First-principles data

gaseous NbF4(NHtBu)⁺, doublet, cation of: (tert-butylamido)tetrafluoroniobium; ωB97X-D3(BJ) (remark: the ion is at best metastable); Hirshfeld charge of the niobium atom 1.24 e; Hirshfeld partial charge on each fluorine atom -0.16 e; Hirshfeld population charge on the tert-butylamido ligand 0.42 e; Nb Hirshfeld spin population 0.03; Hirshfeld Nα − Nβ for each F atom 0.01; Hirshfeld spin population on the tert-butylamido ligand 0.94